DFT results

RPBE gives Zn at the Σ27(115)[1-10] STGB in fcc Cu (areal solute density 1/1.00 nm⁻²) (remark: the same calculation in r2SCAN missed its lab check) a solute segregation energy to the lowest-energy site from a substitutional site in bulk Cu (negative if bound) of -0.09 eV.